DFT results

We ran DFT (r2SCAN) on a Zn atom (bonded to 4 O; to 5 O without the defect; 3.19 Å from the defect) at an O vacancy (charge 0; the missing O was bonded to 1 In and 3 Zn; nearest metals Zn at 1.7 Å, In at 1.8 Å, Zn at 2.1 Å, Zn at 2.2 Å and Zn at 3.2 Å) in amorphous InZnO_x (In/Zn = 1/5) (remark: such values missed their lab check; a learned potential made the glass; includes a lasting rearrangement of the glass) and found that its quadrupole coupling C_Q of ⁶⁷Zn is 47.0 MHz and its field-gradient asymmetry η is 0.63.
We ran DFT (r2SCAN) on a Zn atom (with a share of the trapped electrons; neighbours O at 1.97, 2.09 and 2.10 Å; nearest metal Zn at 2.43 Å; 1.48 Å from the defect) at an O vacancy with one H 2.6 Å away (charge -1; as H on metal; the missing O was bonded to 4 Zn; the metals nearest to the vacant site are Zn at 1.5 Å, Zn at 1.6 Å, Zn at 1.8 Å, Zn at 2.1 Å and Zn at 3.5 Å) in amorphous GaZnO_x (Ga/Zn = 1/2) (remark: such values missed their lab check; a learned potential made the glass; metals trap two of the electrons, and in HSE06 such forms are almost never as stable as charge +1; the sign means little, as η is near 1) and found that its quadrupole coupling C_Q of ⁶⁷Zn is -16.9 MHz and its field-gradient asymmetry η is 0.97.
When a Zn atom (bonded to 4 O; 3.51 Å from the defect) at an O vacancy holding one H (charge -1; as H on metal; the missing O was bonded to 1 In and 3 Zn; nearest metals Zn at 1.5 Å, Zn at 1.9 Å, In at 2.2 Å, Zn at 2.7 Å and Zn at 2.9 Å) in amorphous In-Zn oxide (In:Zn = 1:3) is calculated with HSE06 on r2SCAN geometries (remark: such values missed their lab check; a learned potential made the glass; it may ionize in a larger cell; metals trap two of the electrons, and in HSE06 such forms are almost never as stable as charge +1), the quadrupole coupling C_Q of ⁶⁷Zn is 18.7 MHz.
We ran HSE06 on r2SCAN geometries on a Zn atom (bonded to 4 O; to 5 O without the defect; 2.38 Å from the defect) at an O vacancy holding one H (charge +1; as H on metal; the missing O was bonded to 4 Zn; nearest metals Zn at 1.9 Å, Zn at 2.0 Å, Zn at 2.0 Å, Zn at 2.4 Å and Zn at 3.1 Å) in amorphous GaZnO_x (Ga/Zn = 1/5) (remark: such values missed their lab check; a learned potential made the glass) and found that its quadrupole coupling C_Q of ⁶⁷Zn is 17.7 MHz.
We ran HSE06 on r2SCAN geometries on a Zn atom (bonded to 4 O at 1.90 to 2.15 Å) in amorphous multicomponent oxide with In, Ga and Zn cations in a mole ratio of 1:3:6 (pristine, quenched model 5) (remark: such values missed their lab check; a learned potential made the glass) and found that its quadrupole coupling C_Q of ⁶⁷Zn is 27.2 MHz.
We ran LAK on r2SCAN geometries on a Zn atom (neighbours O at 1.91, 1.93, 1.99 and 2.05 Å; nearest metal Zn at 2.97 Å; 2.57 Å from the defect) at interstitial H (charge +1; as a hydroxyl; nearest metals Ga at 2.4 Å, Ga at 2.6 Å, Zn at 2.6 Å, Ga at 2.6 Å and Zn at 3.2 Å) in amorphous GaZnO_x (Ga/Zn = 2/1) (remark: such values missed their lab check; a learned potential made the glass) and found that its quadrupole coupling C_Q of ⁶⁷Zn is 10.9 MHz and its field-gradient asymmetry η is 0.23.
When a Zn atom (bonded to 4 O; 2.92 Å from the defect) at an O vacancy with one H 4.0 Å away (charge -1; as H on metal; the missing O was bonded to 2 Ga and 2 Zn; the metals nearest to the vacant site are Ga at 1.3 Å, Zn at 1.8 Å, Zn at 2.1 Å, Zn at 3.2 Å and Zn at 3.4 Å) in amorphous GaZnO_x (Ga/Zn = 1/1) is calculated with LAK on r2SCAN geometries (remark: such values missed their lab check; a learned potential made the glass; metals trap two of the electrons), the quadrupole coupling C_Q of ⁶⁷Zn is -29.5 MHz.